Calculated properties

Formula, Symmetry, Functional, Result
BiRhS, P213, "r²SCAN+D4, averaged at 300 K", mean hole mass 0.43 mₑ
As₂CdNa₄, R-3m, DFT-r2SCAN, mean electron mass 0.19 m_e
BaF₆Th, Pm-3, DFT-r2SCAN, net moment 0.00 μB/atom
Na5Ba2O, P-3m1, r²SCAN+rVV10, energy of formation -0.64 eV/atom